We ran r2SCAN on orthorhombic Sc2AlB6 [Pbam] and found that its calculated band gap is 0.00 eV.
When orthorhombic CuPt2RhO6 [Cmmm] is calculated with r2SCAN, the calculated band gap is 0.00 eV.